{"formula": "Si2CGe", "sg": "Pmc21, No. 26", "xc": "DFT (r2SCAN)", "density of states within about 0.4 eV of the Fermi energy [states/eV per atom]": 0.067}
{"formula": "MgLa2Si2", "sg": "P4/mbm", "case": "Ba substituting for La, 1 in 12", "xc": "hybrid DFT (HSE06)", "density of states within about 0.4 eV of the Fermi energy [states/eV per atom]": 0.315}
{"formula": "Sc8C5", "sg": "C2/m", "xc": "r²SCAN+D3(BJ)-ATM", "density of states within about 0.4 eV of the Fermi energy [states/eV per atom]": 0.495}
{"formula": "C15 TaV2", "case": "Bi_Ta center, 25% Bi", "xc": "vdW-DF-cx", "density of states within about 0.4 eV of the Fermi energy [states/eV per atom]": 1.075}